DFT results

When HfO2 (polar orthorhombic Pca2₁) doped with Sm on 6.25% of the cation sublattice and charge-balanced by vacancies on 1.56% of O sites (stress-free cell, one SQS of composition Hf30Sm2O63, uniform +P to -P reversal, polar ↔ spacer layers) is calculated with LDA (remark: not checked against measurements), the energy of the polarization-reversed state with respect to the starting state, for a fixed dopant arrangement is 21.9 meV per formula unit and the half of the polarisation reversal 2P_s along the c-axis is 50.9 μC cm⁻².
When an O atom (bonded to 1 In and 2 Ga; 3.21 Å from the defect) at interstitial H (charge +1; as a hydroxyl; nearest metals In at 2.5 Å, In at 2.6 Å, In at 2.7 Å, Zn at 2.9 Å and Ga at 3.2 Å) in a-InGaZnO4 at a low density of 4.75 g/cm³ is calculated with LAK on r2SCAN geometries (remark: such values missed their lab check; a learned potential made the glass), the ¹⁷O QCC (C_Q) is 4.81 MHz.
When the gas-phase ion-pair formation e⁻ + SnMe(OMe) → SnMe⁺ + OCH3⁻ + e⁻ is calculated with CCSD(T)//ωB97X-D3(BJ) (remark: not checked against measurements), the minimum energy thermochemically required for the reaction at 0 K is 8.69 eV.
We ran RPBE//rev-vdW-DF2 on the reaction SiF3CH3* → CH3* + SiF3* on Ru/Si-terminated CsCl-type RuSi(110) (remark: not checked against measurements) and found that its reaction energy relative to isolated adsorbed species, without coadsorbate interactions is 0.30 eV.
When the reaction Si-O + HCl → Si-Cl + H-O of one molecule with one Si-O bond in a-SiO2 (1 OH per 6 Si, Si36O75H6 supercell) (one typical site, d(Si–O) = 1.64 Å, ∠Si–O–Si = 132°, attacked Si coordination 4 O, leaving O coordination 2 Si, molecule not yet present) is calculated with r2SCAN+rVV10 (remark: the glass is a bond-switching model), the Bader charge on the attacked Si atom is 3.27 e and the QTAIM charge of the leaving O atom is -1.63 e.
When the Si(SiH3)F2-H + H2O2 reaction (aqueous Si-H oxidation, cluster model of Si) (stepwise oxidative pathway, 1 M etchant, 3 added explicit waters) is calculated with r2SCAN-D4/SMD//B3LYP-D4 (remark: this method missed its lab check), the Δ‡G at 25 °C (greatest increase from the reactants or any preceding local minimum) is 32.4 kJ/mol and the log10 of the Eyring rate constant per bond (s⁻¹) at 25 °C and 1 M etchant is 7.1.
When Ni occupying a single Al vacancy 2.7 Å below the γ-TiAl(110) surface with Al termination (indices given with respect to the four-atom unit cell) is calculated with r2SCAN+rVV10 on rescaled rev-vdW-DF2 geometries (remark: the same calculation in rev-vdW-DF2 missed its lab check on pure metals; the slab may have a lower magnetic state), the substitution energy E_sub (Ni from FM bulk Ni, Al to bulk Al) is 0.49 eV and the energy change on moving the impurity to this site from an equivalent site 5.5 Å below the surface is -0.10 eV.
When water-induced Si–N bond scission in aqueous Si(OH)3-N(CH3)2 (a molecular model of SiCN) (3 additional explicit water molecules, pure water, associative mechanism) is calculated with ωB97M-V/C-PCM//B3LYP-D4 (remark: this method missed its lab check; ωB97M-V's Si-N barriers are far below those from measured etch rates), the Δ‡G at 25 °C (greatest increase from the reactants or any preceding local minimum) is 45.4 kJ/mol and the log10 of the Eyring rate constant per bond (s⁻¹) in pure water at 25 °C is 4.8.
We ran PBEsol on HSE06 geometries on the Va_{In}–Sn_{In} complex in c-In2O3 (-1 charge state, spin-1/2, at In sites with 6 and 6 O neighbors at average distances of 2.18 and 2.19 Å respectively, near-C1 symmetry) (remark: this charge is never the stable one) and found that its total indium spin population is -0.02 electrons, its total oxygen spin population is 1.02 electrons and its total tin spin population is 0.00 electrons.
When one H2 molecule in borosilicate glass with four B to 15 Si (modelled as Si30B8O72) (at one cell's bottleneck, in a ring of 8 Si, 2 B and 10 O atoms, centred 2.05 Å from the nearest atom of the undisturbed glass, closest contact H to O 2.27 Å) is calculated with transition-state theory on r2SCAN+rVV10 (remark: not checked against measurements; the glass is a bond-switching model; uncertain by an order of magnitude or more; a real film may be far more permeable), the base-10 logarithm of the gas permeability of that cell in mol/(m·s·Pa) at 25 °C in the dilute limit is -21.6, the base-10 logarithm of the gas permeability of that cell in mol/(m·s·Pa) at 200 °C in the dilute limit is -18.4, the base-10 logarithm of the gas permeability of that cell in mol/(m·s·Pa) at 400 °C in the dilute limit is -16.7 and the base-10 logarithm of the gas permeability of that cell in mol/(m·s·Pa) at 900 °C in the dilute limit is -14.9.
When Cl adsorbed on Si(100)-(2×1):F, one F per dimer atom (adsorbate loading of 0.85 per nm²) is calculated with HSE06-D3//r2SCAN+rVV10 (remark: not checked against measurements; a bond of the surface opens), the electronic adsorption energy ΔE_ads, exothermic negative is -2.46 eV and the adsorption energy with respect to 1/2 Cl2(g) is -1.15 eV.
When an In atom (bonded to 6 O; to 5 O without the defect; 3.56 Å from the defect) at an O vacancy holding two H (charge 0; as two H on metals; the missing O was bonded to 1 In and 3 Zn; nearest metals Zn at 2.0 Å, Zn at 2.1 Å, In at 2.4 Å, Zn at 2.6 Å and Zn at 2.6 Å) in amorphous indium zinc oxide with an atomic In:Zn ratio of 1:5 is calculated with r2SCAN (remark: not checked against measurements; a learned potential made the glass; with the core hole its sign may differ), the initial-state contribution to the In 1s binding energy shift from the average over In atoms in the defect-free film is 0.49 eV and the initial-state contribution to the In 1s binding energy shift, referenced to the same atom with no defect present is -0.09 eV.
When N diffusing along the (10-11)[1-210] STGB of hcp Ru is calculated with RPBE (remark: the same calculation in r2SCAN missed its lab check), the Em(N_i) along [1-210] is 0.81 eV and the Em(N_i) along [10-1-2] is 1.50 eV.
We ran HSE06-D3(BJ)//r2SCAN+rVV10 on the reaction O-H* + SiMe2(C2H4CF3)(NMe2) → O-SiMe2(C2H4CF3)* + HNMe2 (SiMe2(C2H4CF3)(NMe2) = (dimethylamino)dimethyl(3,3,3-trifluoropropyl)silane) on a-Al2O3 slab with 7.2 surface OH per nm² (A = 1.11 nm² per cell) (remark: not checked against measurements; one patch of a glass that a learned potential made; the gaseous product is hardly bound there; the slab has a lower form) and found that its reaction energy with the products still adsorbed, referenced to the separated reactants is -0.56 eV.
We ran r2SCAN+rVV10 on one Kr atom in phosphosilicate glass (PSG) with P:Si = 1:8 (Si32P4O74 model) (transition state at the bottleneck of one cell, in a ring of 9 Si, 1 P and 10 O atoms, centered 2.29 Å from the nearest atom of the unperturbed glass, shortest contact Kr–O 2.78 Å) (remark: the glass is a bond-switching model) and found that its net Bader charge of the krypton atom is 0.02 e, its maximum displacement magnitude among the glass matrix atoms is 0.71 angstrom and its strain energy of the glass network is 0.89 eV.
We ran RPA+rSE@PBEsol//r2SCAN+rVV10 on H2O on the silanol-free α-quartz SiO2(0001) surface terminated by Si–O–Si bridges (non-dissociative adsorption, θ = 0.70 nm⁻²) (remark: not checked against measurements) and found that its electronic adsorption energy ΔE_ads, exothermic negative is -0.18 eV.
When gaseous MoOCl2 (name: dichlorooxomolybdenum) is calculated with ωB97X-D3(BJ), the r(Mo-O) is 1.639 angstrom, the centre-to-ligand Mo–Cl distance is 2.268 angstrom, the θ_Cl-Mo-Cl is 120 degrees and the angle between the Mo–Cl and Mo–O bonds is 120 degrees.
We ran transition-state theory on r2SCAN+rVV10 on the reaction HfCl4 → HfCl3* + Cl* at a full inhibitor layer of aniline (bound by aniline + OH* → C6H6N* + H2O; 4.2 per nm²), less one molecule per cell, on Cu2O(100) slab with 5.6 bridge-bonded OH per nm² (native Cu oxide model) (1.43 nm² slab cell, gas phase at 10 Pa) (remark: not checked against measurements; a lower path may exist; from a constrained structure, not a true saddle; the product can fall back, so it assumes a further step that takes 1 s; the top may be a constrained point on the way into the layer; with estimated vibrations) and found that its log10 of the net rate per site in s⁻¹ at 150 °C, for this reaction in the absence of competing ones is 3.7, its log10 of the net rate per site in s⁻¹ at 250 °C, for this reaction in the absence of competing ones is 3.3 and its log10 of the net rate per site in s⁻¹ at 350 °C, for this reaction in the absence of competing ones is 1.2.
When the point defect Co_{Si} in CoSi2 (Fm-3m) is calculated with PBEsol + dilute-defect thermodynamics with r2SCAN vibrations (remark: not checked against measurements; the vibrations may not be converged with the k-points), the lg cd at thermal equilibrium, 400 °C, stoichiometric material, cd per lattice site is -20.2, the log₁₀ of the thermal-equilibrium defect concentration per lattice site at 400 °C for an 0.2 at.% Co excess is -14.9 and the log₁₀ of the thermal-equilibrium defect concentration per lattice site at 400 °C for an 0.2 at.% Si excess is -24.0.
When HfO2 (polar orthorhombic Pca2₁) doped with Nd on 12.5% of the cation sublattice and charge-balanced by vacancies on 3.12% of O sites (fully relaxed, one Hf28Nd4O62 SQS, uniform shift-across (SA) switching path through Pbcm, O passing through the cation planes) is calculated with r2SCAN+rVV10 (remark: the polar phase is strongly distorted; includes an atom's hop to another site), the mean anion travel with respect to the cation sublattice is 0.828 angstrom and the mean effective charge of an anion over its switching displacement is -2.00 e.
We ran r2SCAN+rVV10 on a T-phase (P42/nmc) HfO2 (001) film with 6 layers of metal ions and vacuum on both sides (indexing cell: 3.6 × 3.6 × 5.2 Å, adsorbate: O (as peroxide), coverage per face: 1 O per 25 Å² cell) (remark: not checked against measurements; it may have no barrier to the lower form; only metastable) and found that its avg. O bond length (O CN = 2, higher-E_vac side) is 2.01 angstrom, its ⟨q_Bader⟩ of O bound to 2 cations at the higher-E_vac surface is -1.22 e, its avg. O bond length (O CN = 4, higher-E_vac side) is 2.21 angstrom, its ⟨q_Bader⟩ of O bound to 4 cations at the higher-E_vac surface is -1.32 e, its mean bond length of peroxide O bound to 2 cations (at the face with the higher vacuum level) is 2.20 Å and its mean Bader charge of peroxide O bound to 2 cations (at the face with the higher vacuum level) is -0.69 e.
We ran DD-RSH-CAM on the point defect La_{Ga} in alpha-Ga2O3 and found that its minimum La–O interatomic distance in charge state +3 is 2.22 angstrom, its distance of the La atom from the lattice site, charge +3 is 0.61 angstrom, its minimum La–O interatomic distance in charge state +1 is 2.20 angstrom, its distance of the La atom from the lattice site, charge +1 is 0.51 angstrom, its minimum La–O interatomic distance in charge state 0 is 2.18 angstrom and its distance of the La atom from the lattice site, charge 0 is 0.49 angstrom.
When MoP4 (C2/c) is calculated with RPBE//rev-vdW-DF2 (remark: not checked against measurements), the harmonic Gibbs free energy of formation at 200 °C from solid Mo and black phosphorus is -0.316 eV per atom, the harmonic Gibbs free energy of formation at 300 °C from solid Mo and black phosphorus is -0.311 eV per atom and the harmonic Gibbs free energy of formation at 400 °C from solid Mo and black phosphorus is -0.305 eV per atom.
We ran LAK on r2SCAN geometries on the O atom (of those within 4 Å) whose 1s level changes most at an O vacancy holding one H (charge -1; with two electrons trapped on metals) in amorphous In-Ga-Zn oxide (In:Ga:Zn = 2:3:1) (remark: such values missed their lab check; a learned potential made the glass; most sites may ionize in a larger cell; some sites include a lasting rearrangement of the glass; most sites are probably less stable than at charge +1) and found that its ¹⁷O C_Q magnitude (mean of 6 sites) is 4.13 MHz, its 6-site minimum of the magnitude of C_Q = eQV_zz/h for O-17 is 2.92 MHz, its largest absolute ¹⁷O NQCC (C_Q) of 6 oxygen sites is 5.41 MHz and its site-to-site variation in the absolute ¹⁷O quadrupole coupling constant C_Q (1σ, 6 sites) is 1.08 MHz.